Computed values

zinc-blende GaAs in F-43m, Pt on Ga's site, net spin 1 μB at charge 0 and 0 μB at charge -1 by HISS + one-dimensional multiphonon theory with HSE06 coupling (remark: the spin is unsure; a lower electronic state was found; from an extrapolated curve; other routes probably dominate; such values missed their lab check badly, and real capture can be far faster) → σp (direct multiphonon, 300 K, q = -1) 3e-19 cm²
non-crystalline In–Ga–Zn oxide with [In]:[Ga]:[Zn] = 5:1:3, In atom (bonded to 6 O; 3.93 Å from the defect) at an O vacancy (charge +2; the missing O was bonded to 4 In; nearest metals In at 2.2 Å, In at 2.4 Å, In at 2.4 Å, In at 2.4 Å and Zn at 3.6 Å) by HSE06 on r²SCAN geometries (remark: such values missed their lab check, which had only other elements; a learned potential made the glass) → ¹¹⁵In quadrupolar coupling constant C_Q 107 MHz
Al-site S at the [1-10] symmetric tilt Σ3 (112) grain boundary in CsCl-type NiAl, area per solute atom of 0.80 nm² by r2SCAN meta-GGA (remark: not checked against measurements) → solute segregation energy to the energetically preferred site from a substitutional site in bulk NiAl (negative if bound) -0.82 eV
gaseous GeMe2(tBu), name: (tert-butyl)dimethylgermanium by ωB97X-D3(BJ) → ZPVE 5.303 eV
CHOH* → COH* + H* on the Si-terminated CoSi2(111) surface by rev-vdW-DF2 (remark: this method missed its lab check) → intrinsic activation energy of the surface step, from the adsorbed reactant 1.18 eV
amorphous In-Ga-Zn oxide (In:Ga:Zn = 1:3:2), O atom (neighbours Ga at 1.85 Å (which has 4 O), Ga at 1.89 Å (4 O), Ga at 1.96 Å (5 O)), defect-free, quenched sample 4, 1 eV broadening, energy scale calibrated to ZnO's measured peak by LAK with a full core hole on r²SCAN geometries (remark: not checked against measurements; a learned potential made the glass) → σ_peak (O K-edge absorption, 1st of 2 peaks) 1.13 Mb, peak absorption cross section at the oxygen K edge (2nd peak out of 2) 1.13 Mb
Al substituting for Hf paired with an O vacancy at the 180° domain wall on (010) in polar orthorhombic (Pca2₁) Hf0.5Zr0.5O2, wall retaining the tetragonal pattern and polar-layer alignment and moving with O kept inside its cation tetrahedron, layer-by-layer cation order along [001], q = +1, defect at reduced coordinates (0, 0, 0) and (0.25, -0.25, -0.25) of the nonpolar parent structure, 3-fold oxygen site, 53 Å² of wall per defect by LDA on r²SCAN+rVV10 geometries (remark: not checked against measurements; the wall slides freely from some places; uncorrected for its images' field, which can attract the wall) → highest overall energy barrier for domain-wall motion past the defect in the easier direction 0.344 eV, maximum cumulative energy rise as the domain wall passes the defect, harder direction 0.419 eV
one In atom on free-standing pristine monolayer 1H-WSe2, where it lands by r²SCAN+rVV10 (remark: this method missed its lab check) → distance from the sheet's mid-plane 3.89 Å
gaseous MnCp2, name: bis(cyclopentadienyl)manganese by ωB97X-D3(BJ) (remark: a ground state's spin is unsure) → Hirshfeld charge on Mn 0.10 e, q_Hirshfeld per Cp ligand -0.05 e, integrated spin density on the Mn atom (Hirshfeld partitioning) 0.96, Hirshfeld spin population on each cyclopentadienyl ligand 0.02
gas-phase reaction Ru(chd)(CO)3 → Ru(chd)(CO)2 + CO, chd: 1,3-cyclohexadiene by a collision-limit estimate on ωB97M(2)//PBE0-D3(BJ) with Lindemann falloff (remark: not checked against measurements) → log10(k_max / s⁻¹) at 300 °C in 100 Pa N2, with k_max an upper bound on the rate constant 2.7
metal-ferroelectric-metal stack of (001)-oriented P4mm PbTiO3 and Pt(001) electrodes at zero bias, 17 cation planes thick, ending in TiO2, fcc Pt strained to fit the film, abrupt single-domain model, with Hf in place of all the outermost cations at its top interface, polarized away from the top interface by LDA on r²SCAN+rVV10 geometries (remark: not checked against measurements; a band edge may be pinned at the Fermi level) → ΔΦBn (top interface, vs. stoichiometric interface) -0.21 eV
*IrCl(CO)3 + *AlCl2 → *Ir(CO)3 + *AlCl3 on the mixed Al/Ir-terminated IrAl(110) surface by harmonic transition-state theory on RPBE//rev-vdW-DF2 (remark: only an estimate, as no saddle converged) → lg(kf/s⁻¹) at 200 °C, site-normalised, unit coverages 13.0, lg(kf/s⁻¹) at 300 °C, site-normalised, unit coverages 13.1, lg(kf/s⁻¹) at 400 °C, site-normalised, unit coverages 13.1, lg(k_rev/s⁻¹) at 300 °C, site-normalised, unit coverages 6.0